Calculated properties

Formula; Space group; Functional; Bulk modulus [GPa]
KGeNbO5; P-1; r2SCAN meta-GGA; 68
orthorhombic Sn4HfO10; Cmmm; r2SCAN meta-GGA; 211
tetragonal ordered W0.5Mo0.5Si2; P4/mmm; r2SCAN meta-GGA; 227
pyrochlore Rh2Tl2O7; -; r2SCAN meta-GGA; 189
trigonal MnCaSbO7; P-3; r2SCAN+U+rVV10; 44
rhombohedral Zn4Ba4Ge19; R3c; r2SCAN meta-GGA; 60
trigonal Sc2CsS3; P-3m1; r2SCAN+rVV10; 65
orthorhombic magnesium orthoborate; Pnnm; r2SCAN meta-GGA; 136
monoclinic W2TiO6; P2_1/c; r2SCAN meta-GGA; 250
orthorhombic GaP2O2N3; Pbam; r2SCAN meta-GGA; 220
CsBa7Ir12O38; R3; r2SCAN meta-GGA; 120
trigonal Ir2LaO6; P-31m; r2SCAN meta-GGA; 151
trigonal Th5BaP6; P-3m1; r2SCAN meta-GGA; 96
triclinic Al7Mg2Li3Sb4Te8; P1; r2SCAN+rVV10; 39
triclinic mercury titanate; P-1; r2SCAN meta-GGA; 91
tetragonal molybdenum dioxide; -; r2SCAN+U; 245
orthorhombic pentacalcium trialuminate; Cmc2_1; r2SCAN meta-GGA; 112
MgCdZnAs2; P42/nmc; r2SCAN meta-GGA; 55
Hf2TeO7; P21/c; r2SCAN meta-GGA; 138
triclinic H6O13N4; P-1; r2SCAN+rVV10; 11
orthorhombic IrSc3S6; Fdd2; r2SCAN+rVV10; 67
tetragonal TiHf5C6; P4/mmm; r2SCAN meta-GGA; 245
tetragonal CoMnSi4; P4/mmm; r2SCAN meta-GGA; 183
cubic ReTa; Pm-3m; r2SCAN meta-GGA; 299
V3(PO4)2; Cmce; r2SCAN+U; 151
triclinic LiNaSi10O21; P-1; r2SCAN+rVV10; 39
CsLiWO4; Cc; r2SCAN meta-GGA; 25
hexagonal V3Se4; P6_3/m; DFT (PBEsol); 83
rhombohedral In3Se; R-3m; r2SCAN+rVV10; 42
rhombohedral Al3WSc2; R-3m; r2SCAN meta-GGA; 119
tetragonal Zn3Ni4Si2; P4/mmm; r2SCAN meta-GGA; 162
orthorhombic RuMo5Cs3Sb3Se3; Amm2; r2SCAN+rVV10; 29